Computed values

N dangling bond (backed by two Si) near the interface of Si₃N₄ on Si(001), at a depth of 0.1 Å in amorphous Si₃N₄ from interface 2 by HSE (remark: one site in one model; the glass itself may hold the carrier; this method missed its lab check) => vertical transition level relative to the Si valence band maximum, q = 0 → -1 0.20 eV, structural relaxation energy after vertical charging, q = 0 to q = -1 0.15 eV, vertical transition level relative to the Si valence band maximum, q = -1 → 0 -0.01 eV, structural relaxation energy after vertical charging, q = -1 to q = 0 0.07 eV, ΔQ (0/-1) 0.9 amu^½ Å
a Si vacancy near the interface of SiO2 on Si(001) (model 3), 0.6 Å into the Si from interface 2, at a site bonded to 2 O + 2 Si by HSE (remark: one site in one model; one charge is only metastable; includes a wider rearrangement of the stack; not converged with the cell's size; this method missed its lab check; includes rebonding) => vertical transition level relative to the Si valence band maximum, q = +2 → +1 0.38 eV, structural relaxation energy after vertical charging, q = +2 to q = +1 1.46 eV, ΔQ (+2/+1) 29.0 amu^½ Å
H_i near the interfaces of the HfO₂/SiO₂/Si(110) stack, 2.7 Å into the amorphous SiO2 from interface 4, the lower (110) face of Si against SiO2, bonded to 1 O at charge +1, bonded to 1 H at charge -1 by HSE (remark: one site in one model; a metastable level; the defect moves or rebonds away from this site; this method missed its lab check) => vertical transition level relative to the Si valence band maximum, q = 0 → -1 1.17 eV, structural relaxation energy after vertical charging, q = 0 to q = -1 0.34 eV, vertical transition level relative to the Si valence band maximum, q = -1 → 0 0.45 eV, structural relaxation energy after vertical charging, q = -1 to q = 0 0.38 eV, ΔQ (0/-1) 3.2 amu^½ Å
H interstitial close to the Si(001)/Si₄O₅N₂ interface, 2.5 Å into the Si from interface 2, bonded to 2 Si at charge +1, bonded to 1 Si at charge -1 by HSE (remark: one site in one model; a metastable level; its depth differs with its charge; this method missed its lab check; includes rebonding) => vertical transition level relative to the Si valence band maximum, q = 0 → +1 0.42 eV, structural relaxation energy after vertical charging, q = 0 to q = +1 0.39 eV, ΔQ (+1/0) 6.2 amu^½ Å